Calculated properties

compound; case; method; remark; result
amorphous indium-gallium oxide (1:2 In:Ga); "O atom (bonded to 1 In and 2 Ga; 3.09 Å from the defect) at an O vacancy holding two H (charge +2; as one H on metal and a hydroxyl; the missing O was bonded to 2 In and 1 Ga; nearest metals Ga at 1.9 Å, In at 2.7 Å, Ga at 3.0 Å, Ga at 3.2 Å and In at 3.4 Å)"; HSE06 on r²SCAN geometries; "such values missed their lab check; a learned potential made the glass"; ¹⁷O quadrupolar coupling constant C_Q -3.65 MHz
amorphous indium-gallium oxide (1:5 In:Ga); "O atom (bonded to 1 In and 3 Ga; to 1 In and 2 Ga without the defect; 3.82 Å from the defect) at an O vacancy (charge 0; the missing O was bonded to 3 Ga; nearest metals Ga at 1.9 Å, Ga at 2.2 Å, Ga at 2.4 Å, Ga at 2.6 Å and Ga at 3.9 Å)"; HSE06 on r²SCAN geometries; "such values missed their lab check; a learned potential made the glass"; ¹⁷O quadrupolar coupling constant C_Q -2.45 MHz
amorphous gallium-zinc oxide (1:1 Ga:Zn); "O atom (bonded to 2 Ga and 2 Zn; 3.71 Å from the defect) at an O vacancy holding two H (charge +2; as one H on metal and a hydroxyl; the missing O was bonded to 2 Ga and 1 Zn; nearest metals Zn at 1.7 Å, Ga at 1.8 Å, Ga at 3.0 Å, Ga at 3.1 Å and Ga at 3.6 Å)"; LAK on r²SCAN geometries; "such values missed their lab check; a learned potential made the glass; includes a lasting rearrangement of the glass"; ¹⁷O quadrupolar coupling constant C_Q 2.78 MHz
amorphous In-Ga oxide (In:Ga = 1:1); O atom (bonded to 2 In and 1 Ga at 1.83 to 2.16 Å), defect-free, quenched sample 7; HSE06 on r²SCAN geometries; "such values missed their lab check; a learned potential made the glass"; ¹⁷O quadrupolar coupling constant C_Q 6.41 MHz
amorphous gallium-zinc oxide (5:1 Ga:Zn); "O atom (neighbours Ga at 1.85 Å (which has 4 O), Ga at 1.88 Å (4 O), Ga at 1.93 Å (4 O); 2.43 Å from the defect) at an O vacancy (charge +2; the missing O was bonded to 3 Ga; nearest metals Ga at 2.0 Å, Ga at 2.1 Å, Ga at 2.7 Å, Ga at 2.7 Å and Zn at 3.2 Å)"; LAK on r²SCAN geometries; "such values missed their lab check; a learned potential made the glass"; "¹⁷O quadrupolar coupling constant C_Q 6.61 MHz; asymmetry parameter of the nuclear quadrupole interaction 0.44"
amorphous gallium-zinc oxide (2:1 Ga:Zn); "O atom (of a hydroxyl; neighbours Ga at 2.03 Å (which has 5 O), Ga at 2.04 Å (5 O), Zn at 2.11 Å (4 O); H at 0.975 Å; 0.97 Å from the defect) at an O vacancy holding two H (charge +2; as one H on metal and a hydroxyl; the missing O was bonded to 2 Ga and 1 Zn; nearest metals Zn at 1.7 Å, Ga at 1.8 Å, Ga at 3.1 Å, Ga at 3.3 Å and Ga at 3.3 Å)"; r²SCAN; "such values missed their lab check; a learned potential made the glass; includes a lasting rearrangement of the glass"; "¹⁷O quadrupolar coupling constant C_Q -4.94 MHz; asymmetry parameter of the nuclear quadrupole interaction 0.51"
amorphous indium-zinc oxide (2:1 In:Zn); O atom (bonded to 1 In and 2 Zn at 1.91 to 2.04 Å), no defects, quench #5; r²SCAN; "such values missed their lab check; a learned potential made the glass"; "¹⁷O quadrupolar coupling constant C_Q 5.91 MHz; asymmetry parameter of the nuclear quadrupole interaction 0.46"
amorphous indium-zinc oxide (5:1 In:Zn); "O atom (bonded to 4 In; 3.40 Å from the defect) at an O vacancy with one H 4.1 Å away (charge +1; as H on metal; the missing O was bonded to 4 In; the metals nearest to the vacant site are In at 2.2 Å, In at 2.3 Å, In at 2.5 Å, In at 2.7 Å and Zn at 2.9 Å)"; r²SCAN; "such values missed their lab check; a learned potential made the glass; the sign means little, as η is near 1"; "¹⁷O quadrupolar coupling constant C_Q -2.93 MHz; asymmetry parameter of the nuclear quadrupole interaction 0.93"